Simulation summary

DFT-r2SCAN gives Al3BHf5 (P63/mcm) a net magnetic moment of 0.0 μB per atom.
DFT-r2SCAN gives F4Os (Fdd2) a net magnetic moment of 0.4 μB per atom.
DFT-r2SCAN gives GeNaO6Os (P312) a net magnetic moment of 0.0 μB per atom.
r2SCAN+rVV10 predicts that CuLi2S4V (I-4) has a net magnetic moment of 0.0 μB per atom.
DFT-r2SCAN gives ordered NiGa0.75Al0.25 (R3) a net magnetic moment of 0.0 μB per atom.
DFT-r2SCAN predicts that CdGeLa2O6 (R-3) has a net magnetic moment of 0.0 μB per atom.
r2SCAN+rVV10 predicts that BiTe (Fm-3m) has a net magnetic moment of 0.0 μB per atom.
DFT-r2SCAN gives IrLiTe4 (P21/c) a net magnetic moment of 0.0 μB per atom.